DFT results

Compound; System; Method; Remark; Number of gauche torsions along the tails, Ng [per cell]; Number of adsorbate–surface bonds averaged over the molecules [per molecule]; Mean O_ads–Zr_surf bond length [Å]
clean monoclinic ZrO2(-111); ordered monolayer of the phosphonic acid C12H24F3O3P (R-PO(OH)2 → RPO3H* + H*, R = 12,12,12-trifluorododecyl, H* on a surface anion), 1-molecule cell, 2.25 molecules/nm²; rev-vdW-DF2; protons moved, so the layer isn't quite the equation's product; 0; 3; 2.19